Computed values

formula & space group & method & remark & energy of mixing from CdAs2 and CdP2 in the I4122 structure [meV/atom] \\
\hline
Cd$_4$As$_3$P$_5$ & P2 & HSE06 & doubtful: it includes the strain energy of another functional's geometry & 18.44 \\